First-principles data

According to r2SCAN meta-GGA, WRh2 in Pnma has a magnetization M of 0.00 μ_B/atom.
According to an independent-particle absorption spectrum (r²SCAN, shifted to HSE06's gap), Cs8NaYZr3As8 in P222 has a calculated absorption onset offset E_onset − E_g of 0.04 eV.
According to r2SCAN meta-GGA, ScCo in Pm-3m has a mass per unit volume of 5.58 g/cm^3, an energy above the lowest-energy combination of other phases of -78 meV/atom, a cohesive energy of 4.67 eV/atom and a total DOS at the Fermi energy of 0.29 per eV per atom.
According to r²SCAN, Reuss's bound at 300 K, PdGeO4 in P2/m has a B_R (300 K, r2SCAN) of 214.4 GPa.
According to r²SCAN+rVV10, VWReS6 in P63/m (temperature: 300) has an isotopically pure average lattice thermal conductivity at room temperature (r2SCAN, BTE) of 46.01 W/m-K, a τ_4ph⁻¹/τ_tot⁻¹ for heat-carrying modes (r2SCAN-BTE, T = 300 K) of 1.7 % and a thermal-conductivity-weighted median phonon mean free path at room temperature from r2SCAN BTE calculations of 211.0 nm.
At the r2SCAN meta-GGA level, MnSiN2 in Pca21 (remark: without scattering by spins) shows an aa component of the lattice thermal conductivity tensor at room temperature (BTE with r2SCAN force constants) of 42.65 W/m-K, a r2SCAN lattice thermal conductivity κ_L in the b direction at room temperature from the phonon Boltzmann equation of 38.01 W/m-K, a lattice thermal conductivity along [001] at room temperature obtained by solving the BTE with r2SCAN force constants of 37.63 W/m-K, an isotopically pure average lattice thermal conductivity at room temperature (r2SCAN, BTE) of 39.58 W/m-K and a largest principal value of the r2SCAN BTE lattice thermal conductivity tensor at room temperature of 42.65 W/m-K.
According to r2SCAN meta-GGA, the (100) facet of LiTl2CoF6 in Fm-3m has a surface formation energy of 0.26 J m⁻².
At the r2SCAN meta-GGA level, the (01-18) facet of Li4H in R-3m (remark: perhaps lowered by a distortion) shows a surface formation energy of 0.44 J m⁻².
At the r2SCAN meta-GGA level, Ga2AlN3 in P3m1 shows a magnetization M of 0.00 μ_B/atom.
At the r2SCAN meta-GGA level, RbPbTiTaS6 in P21/m shows a formation energy from the elements of -1.23 eV/atom.
At the r²SCAN+rVV10 level, CsCuTeS3 in P213 shows a mass per unit volume of 3.67 g/cm^3, an energy above the lowest-energy combination of other phases of 16 meV/atom and a cohesive energy of 3.32 eV/atom.
At the HSE06 hybrid DFT level, Ni2O3 in C2/m shows a calculated bandgap energy of 2.15 eV.
According to r2SCAN meta-GGA, SrCaCoN2 in C2/m has a thermal-conductivity-weighted median phonon mean free path at room temperature from r2SCAN BTE calculations of 33.6 nm and a τ_4ph⁻¹/τ_tot⁻¹ for heat-carrying modes (r2SCAN-BTE, T = 300 K) of 5.3 %.
According to r²SCAN+rVV10, the (0001) facet of PbSn3O8 in R-3 has a surface formation energy of 1.51 J m⁻².
According to HSE06 with spin-orbit coupling where it matters, over all directions, 2H-LiNbSe2 has an electron band mass of 0.53 mₑ.
At the r2SCAN meta-GGA level, the (10-14) facet of Cr4Al in R-3m shows an ionisation energy of 3.83 eV.
At the r²SCAN+rVV10 level, the (10-11) facet of NiAs-type MgPo shows a surface formation energy of 0.48 J m⁻².
At the r2SCAN meta-GGA level, La4BiO4I in C2/m shows a calculated bandgap energy of 0.47 eV.
According to r2SCAN meta-GGA, AgBeCdInPo4 in I-4 has a shear modulus of 14 GPa and a Young's modulus E of 38 GPa.
According to HSE06 hybrid DFT, SnS in P41212 has a calculated bandgap energy of 1.05 eV. Measurements on SnS (Pnma) find a band gap of 1.1 eV.
According to r2SCAN meta-GGA, the (010) surface of Tl2Sb2O(AsO4)2 in P21/c has a surface formation energy of 0.18 J m⁻².
According to r²SCAN+U, Ag2CuO4 in I41/a has a mass per unit volume of 5.73 g/cm^3 and an energy above the lowest-energy combination of other phases of 96 meV/atom.
According to r2SCAN meta-GGA, the (100) facet of CaV4O11 in C2/m has an ionisation energy of 8.70 eV.
At the the bands' velocities (r²SCAN, with PBEsol's spin-orbit correction) level, Sc2SnTe in R-3m (spin-orbit: if heavy) shows an unscreened plasma frequency ω_p from the r²SCAN functional of 2.41 eV.